AlIr in Pm-3m, no. 221, random substitution of iridium by tungsten, 6.1 defects per 100 lattice sites, i.e. 12% of the Ir sublattice by GGA-PBEsol -> minimum interatomic distance r_min for W-W pairs 2.47 Å, minimum W–Ir nearest-neighbor distance 2.97 Å, minimum W–Al nearest-neighbor distance 2.51 Å, minimum interatomic distance r_min for Ir-Ir pairs 2.92 Å, minimum Ir–Al nearest-neighbor distance 2.45 Å, minimum interatomic distance r_min for Al-Al pairs 2.77 Å